According to r2SCAN meta-GGA, the (11-21) facet of Ag1 Gd1 Si1 (space group P-62m) (top layer AgSi, then Gd) has a WF of 3.76 eV.

According to r2SCAN meta-GGA, the (-1 1 1) facet of Ni7 Pt1 Si8 (space group P-1) (top layer 2 Si, then 2 Ni and Ni2Si2) has a WF of 4.68 eV.

At the r2SCAN meta-GGA level, the (111) surface of Sr2BiIrO6 (space group P21/c) (ending in O over O) shows a WF of 4.21 eV.

At the r2SCAN meta-GGA level, the (1 0 0) facet of Heusler Fe2VGa (top layer 2 Fe, then VGa) shows a WF of 4.06 eV.

At the r2SCAN meta-GGA level, the (1 0 1) facet of Ni2 Si2 Y1 (space group I4/mmm) (top layer Ni, then Si) shows a WF of 4.92 eV.

According to r2SCAN meta-GGA, the (1 0 2) facet of Al4 Ga2 La1 Pt1 (space group P4/mmm) (top layer Al, then Ga) has a WF of 4.32 eV.

According to r2SCAN meta-GGA, the (1 0 1) facet of Au2 Ga1 Mg1 Sr1 (space group I-4m2) (top layer Sr, then Ga) has a WF of 2.41 eV.

According to r2SCAN meta-GGA, the (1 1 0) facet of Ag1 Ca1 Y1 Zn1 (space group P4mm) (top layer Ag1 Ca1 Y1 Zn1, then Ag1 Ca1 Y1 Zn1) has a WF of 3.18 eV.